DFT results

MgP2 (Pna2_1, orthorhombic) by DD-r2SCANH -> theoretical bandgap energy 2.29 eV
Sr3AgSn3 (C2/m, monoclinic) by DFT (PBEsol) -> formation energy per atom -0.65 eV atom⁻¹
Cu2InBS4 (I-42m, tetragonal) by an optimally tuned hybrid with spin-orbit coupling -> theoretical bandgap energy 1.57 eV
ZnIn2GeN4 (Pc, monoclinic), (010)-oriented surface by r2SCAN+rVV10 -> surface energy 1.55 J m⁻²
Mg2SnSe4 (Pnma) by the study of doping limits (r2SCAN+rVV10, against HSE06's band edges) -> n-type pinning energy below the CBM 0.32 eV, p-type doping limit above the VBM 0.58 eV
SmIrIn2 (Cmcm, orthorhombic) by DFT (r2SCAN) -> bulk modulus 100 GPa
α-Y2Si2O7 (P-1), (001) surface by DFT (r2SCAN) -> surface energy 0.93 J m⁻²
Ga4GeSb2Te (I-4) by hybrid DFT (HSE06) -> theoretical bandgap energy 0.89 eV
Sm2MgSe4 (Fd-3m, cubic), (310)-oriented surface by r2SCAN+rVV10 -> surface energy 0.73 J m⁻²
Ca3Zn2Ge3 (Cmcm, orthorhombic) by DFT (r2SCAN) -> theoretical density 4.53 g/cm3, E_compound − E_competing phases 49 meV per atom, cohesive energy (E_coh) 3.21 eV atom⁻¹, density of states at the Fermi energy 0.08 per eV per atom
Sr3GeO5 (I4/mcm, tetragonal) by DFT (r2SCAN) -> formation energy per atom -2.77 eV atom⁻¹
thorium digermanide (ThGe2) (Cmmm, orthorhombic), (041)-oriented surface by r2SCAN+rVV10 -> surface energy 1.33 J m⁻²